Computed values

When wurtzite AlN with 8.33% Ca and 8.33% Si on the cation sublattice ((0001) epitaxial film, +1% biaxial strain, alloy modeled by one Al₄₀Ca₄Si₄N₄₈ SQS) is calculated with r2SCAN+rVV10, the effective coordination of N atoms is 3.7 and the average bond distance of N to its bonded neighbors is 1.891 Å. When zinc blende Al0.75Sc0.25N with Ca on 18.8% of the cation sites and compensating vacancies on 6.25% of the N sites (stress-free, one quasi-random Al27Sc12Ca9N45 cell) is calculated with r2SCAN+rVV10, the effective coordination of N atoms is 3.4 and the average bond distance of N to its bonded neighbors is 1.956 Å.